Calculated properties

Within DFT-HSE06, the (Hf_Al + Y_Al) complex in AlN (charge 0, spin 1/2, about C1 symmetry, nucleus: Al with 4 N at 1.87 to 1.89 Å, 3.18 Å from the atom with the most spin) is found to have a quadrupole coupling eQVzz/h of ²⁷Al of 1.71 MHz, a field-gradient asymmetry η of 0.45, a net spin on the atom (in its Voronoi cell) of 0.006 electrons, a net s spin on the atom (in its PAW sphere) of 0.002 electrons and a net p spin on the atom (in its PAW sphere) of 0.002 electrons.
C on O's site next to Zn on Al's site in alpha-Al2O3 in R-3c (charge 0, spin 1/2, about C1 symmetry, nucleus: Al with 6 O at 1.83 to 1.98 Å, 2.89 Å from the atom with the most spin) was studied in r²SCAN on HSE06 geometries (remark: this charge is never the stable one; the sign means little, as η is near 1), where its quadrupole coupling eQVzz/h of ²⁷Al equals 3.51 MHz.